Computed values

With DFT (PBEsol), we obtain for a (0 0 1)-oriented surface of cubic BaSi2 (15.0 Å film) a surface energy of 0.85 J/m2.
With DFT (PBEsol), we obtain for a (11-20)-oriented surface of hexagonal Hf4InC2Sb (P-6m2) (6.7 Å film) a surface energy of 2.15 J/m2.
Calculations on a (0 1 0)-oriented surface of orthorhombic ZrCoGe (Pnma) (9.7 Å film) with r²SCAN+rVV10 yield a surface energy of 2.54 J/m2.
Calculations on the (010) surface of Pd5Au4Ag2 (P-1) (14.5 Å film) with hybrid DFT (HSE06) (remark: doubtful: it includes the strain energy of another functional's geometry) yield a surface energy of 1.28 J/m2.
Calculations on a (1 0 0)-oriented surface of orthorhombic Ba2HgSbBi (Cmc21) (4.9 Å film) with WC (remark: doubtful: it includes the strain energy of another functional's geometry) yield a surface energy of 0.52 J/m2.
With BEEF-vdW, we obtain for a (10-10)-oriented surface of hexagonal Hf5In (P-62m) (18.8 Å film) (remark: doubtful: it includes the strain energy of another functional's geometry) a surface energy of 2.20 J/m2.
Calculations on a (1 0 0)-oriented surface of tetragonal In2Ga2AlAs5 (I-4m2) (6.2 Å film) with r²SCAN+SOC (remark: doubtful: it includes the strain energy of another functional's geometry) yield a surface energy of 0.72 J/m2.
With PET-OMAD-S (machine-learned potential), we obtain for a (0 0 1)-oriented surface of tetragonal VCuAl (P4/nmm) (8.4 Å film) a surface energy of 1.73 J/m2.